Calculated properties

At the PBE level, a nanosheet of YCl3 (isotropic in-plane strain of -0.75%) shows a mean nearest-neighbor separation of 2.652 Å, a thickness excluding van der Waals radii of 3.005 Å, a shortest Cl–X distance (X in the first shell) of 2.652 Å and a longest Cl–X distance (X = first-shell neighbor) of 2.652 Å.
At the PBEsol level, trigonal Ga3AsSb2 [#156] (constrained to the In3AsSb2 lattice) shows a mean nearest-neighbor separation of 2.711 Å and a mean bond length between the Ga site and its 4 nearest neighbours of 2.764 Å.
At the r²SCAN level, cubic SnSi7 [#215] (constrained to the GeSi7 lattice) shows a mean nearest-neighbor separation of 2.349 Å and a mean bond length between the Sn site and its 4 nearest neighbours of 2.482 Å.
At the PBE level, Sr3SnO [Pm-3m] (on the lattice of Ca3SnO) shows a mean nearest-neighbor separation of 2.622 Å and a mean bond length between the Sr site and its 2 nearest neighbours of 2.421 Å.
At the PBE level, trigonal LiSrLaNb3O9 [#156] (constrained to the LiSrLaTi3O9 lattice) shows a mean nearest-neighbor separation of 2.074 Å and a mean bond length between the Nb site and its 6 nearest neighbours of 1.964 Å.
According to PBEsol, rhombohedral PbGe2C [#160] ((11-20) biaxial strain, ε∥ = +1.6%, ε⊥ = 0) has a mean nearest-neighbor separation of 2.194 Å, a shortest C–X distance (X in the first shell) of 1.980 Å and a longest C–X distance (X = first-shell neighbor) of 1.980 Å.
According to r²SCAN, trigonal HgZnSe2 [#156] ((0001) biaxial strain, ε∥ = +1.6%, ε⊥ = 0) has a mean nearest-neighbor separation of 2.553 Å, a shortest Hg–X distance (X in the first shell) of 2.658 Å and a longest Hg–X distance (X = first-shell neighbor) of 2.676 Å.
According to r²SCAN, orthorhombic Li5PS4Cl2 [#38] (+1.5% axial strain along [010] at fixed cross-section) has a mean nearest-neighbor separation of 2.224 Å and a shortest Li–X distance (X in the first shell) of 2.314 Å.
According to PBE, orthorhombic Ni3Cu3Sn2 [#38] ((001) biaxial strain, ε∥ = -4.5%, ε⊥ = 0) has a mean nearest-neighbor separation of 2.518 Å, a shortest Sn–X distance (X in the first shell) of 2.563 Å and a longest Sn–X distance (X = first-shell neighbor) of 2.710 Å.
According to PBE, GeSi3O8 [P2/m] (-3.6% uniaxial strain along [100], other dimensions held) has a mean nearest-neighbor separation of 1.797 Å, a shortest Ge–X distance (X in the first shell) of 1.853 Å and a longest Ge–X distance (X = first-shell neighbor) of 1.913 Å.
At the rev-vdW-DF2 level, hexagonal NbMoTe4 [#187] ((0001) biaxial strain, ε∥ = +3.6%, ε⊥ = 0) shows a mean nearest-neighbor separation of 2.797 Å, a shortest Nb–X distance (X in the first shell) of 2.819 Å and a longest Nb–X distance (X = first-shell neighbor) of 2.819 Å.
According to PBE, monoclinic Li2ScTaS4 [#10] (constrained to the Li2ScTaSe4 lattice) has a mean nearest-neighbor separation of 2.629 Å and a mean bond length between the S site and its 6 nearest neighbours of 2.699 Å.